DFT results

SnSi4CGe4 [Imm2], (100) surface, 3.8 Å film
functional: DFT (PBE)
calculated bandgap energy: 0.00 eV

Pb2S3Sn [P2_1/m], (010)-oriented surface, 4.2 Å thick film
functional: DFT (PBE)
calculated bandgap energy: 1.60 eV

orthorhombic TiNiSi [Pnma], (100) surface, 6.1 Å film
functional: DFT (r2SCAN)
calculated bandgap energy: 0.00 eV

marcasite-type iron diphosphide, (010)-oriented surface, 16.9 Å thick film
functional: DFT (r2SCAN)
remark: doubtful
calculated bandgap energy: 0.24 eV
experimental value: bulk FeP2 (C18, Pnnm): band gap 0.4 eV

Ba4O12SbScTa2 [P4/mmm]
functional: HSEsol
calculated bandgap energy: 0.00 eV

AlN2P [C2/m], 2D slab, 1 layer thick
functional: PBE0@PBE
calculated bandgap energy: 3.51 eV

Ag5Cl3I2 [Immm]
functional: DFT (r2SCAN)
calculated bandgap energy: 1.32 eV

lutetium(III) nitride, slab model of the (001) surface, about 10 Å thick, with titanium in place of the outermost lutetium
functional: DFT (PBE)
remark: doubtful
calculated bandgap energy: 0.00 eV